DFT results

formula	case	functional	remark	Eth (thermochemical, 0 K) [eV]
the gas-phase ion-pair formation e⁻ + NI → N⁺ + I⁻ + e⁻	-	r²SCAN-D4//ωB97X-D3(BJ)	not checked against measurements	13.68
gas-phase DEA channel Ir(PF₃)₂ + e⁻ → Ir(PF₃)⁻ + PF₃	-	r²SCAN-D4//ωB97X-D3(BJ)	not checked against measurements; a ground state's spin is unsure	0.54
gas-phase dissociative electron attachment e⁻ + Pt(MeCp)Me2 → Pt(MeCp)Me + CH3⁻	-	PBE0-D3(BJ)//ωB97X-D3(BJ)	not checked against measurements; a ground state's spin is unsure	2.62
the gas-phase dissociative electron attachment e⁻ + SiH2(thf) → SiH(thf)⁻ (as loosely held pieces) + H	thf: tetrahydrofuran	CCSD(T)//ωB97X-D3(BJ)	not checked against measurements	2.63